Calculated properties

isolated system of one neutral strontium atom and one neutral tin atom, lowest electronic state found, relative to the separate atoms / scalar-relativistic MP2 (remark: not checked against measurements) / interaction energy (2.6 Å apart): -0.122 eV / interaction energy (2.8 Å apart): -0.793 eV
an isolated pair of neutral Hf and Pb atoms, lowest electronic state found, relative to the separate atoms / scalar-relativistic PBE0 (remark: not checked against measurements) / interaction energy (1 Å apart): 336.2 eV / interaction energy (1.1 Å apart): 215.9 eV